Simulation summary

tetragonal MgAuCu₂ [P4/mmm], neutral gold-site vacancy, supercell of 32 atoms; HSE06; density of states within about 0.4 eV of the Fermi level: 0.241 states/eV per atom
cubic Ti₃Ga₂N [P4₁32], phosphorus dopant on a nitrogen site, substituted fraction x = 1/4; r2SCAN+SOC; density of states within about 0.4 eV of the Fermi level: 0.639 states/eV per atom
trigonal Hf₂TiC₃ [P3̄m1]; r2SCAN; density of states within about 0.4 eV of the Fermi level: 0.139 states/eV per atom
triclinic Nb₂Mo₂S₅Se₃ [P1], tellurium dopant on a selenium site (site 1 of 3), substituted fraction x = 1/6; r2SCAN+D3(BJ); density of states within about 0.4 eV of the Fermi level: 0.544 states/eV per atom
orthorhombic Ti₄N₃ [Cmmm], tungsten dopant on a titanium site (5-fold site), substituted fraction x = 1/16; vdW-DF2; density of states within about 0.4 eV of the Fermi level: 0.522 states/eV per atom
tetragonal Ca₅In [P4/mmm]; HSE06; density of states within about 0.4 eV of the Fermi level: 0.708 states/eV per atom
Y2Zn6Ge3 [P31m]; r2SCAN+SOC; density of states within about 0.4 eV of the Fermi level: 0.159 states/eV per atom
cubic ZrTaCo₄ [F4̄3m], yttrium dopant on a zirconium site, substituted fraction x = 1/4; PBEsol; density of states within about 0.4 eV of the Fermi level: 1.326 states/eV per atom; spin polarisation near the Fermi level: -14.43 %; net spin moment of the cell: 5.49 μB; largest spin moment on one atom: 0.403 μB
tetragonal CoPtNi₂ [P4/mmm]; PBEsol; density of states within about 0.4 eV of the Fermi level: 1.338 states/eV per atom; spin polarisation near the Fermi level: -61.58 %; largest spin moment on one atom: 1.831 μB
triclinic Ir₄Rh₆NiPt₃ [P1]; r2SCAN; density of states within about 0.4 eV of the Fermi level: 1.299 states/eV per atom; energy of mixing from Ir2Rh3Pt2 and Ir2Rh3Ni2 in the C2/m structure: 1.558 meV/atom
monoclinic Mn₂PdN [C2/m], carbon dopant on a nitrogen site, substituted fraction x = 1/8; PBEsol; density of states within about 0.4 eV of the Fermi level: 0.709 states/eV per atom; spin polarisation near the Fermi level: -1.18 %; net spin moment of the cell: 0.275 μB; largest spin moment on one atom: 2.561 μB
tetragonal Ni₈Si [I4/mmm]; r2SCAN; density of states within about 0.4 eV of the Fermi level: 0.961 states/eV per atom; spin polarisation near the Fermi level: -56.20 %; largest spin moment on one atom: 0.556 μB
orthorhombic La₂Pt₅Zn₅ [Pmmm], cobalt dopant on a platinum site (next to 6 Zn), substituted fraction x = 1/10; HSE06; density of states within about 0.4 eV of the Fermi level: 0.379 states/eV per atom
SiSn [I-4m2], Mg substituting for Sn (next to 4 Sn), 1 in 25; r2SCAN; density of states within about 0.4 eV of the Fermi level: 0.128 states/eV per atom
hP16-WB₃; mBEEF; density of states within about 0.4 eV of the Fermi level: 0.080 states/eV per atom
tetragonal Sc₂InAlC [P4/mmm], gallium dopant on an indium site, substituted fraction x = 1/6; r2SCAN+SOC; density of states within about 0.4 eV of the Fermi level: 0.232 states/eV per atom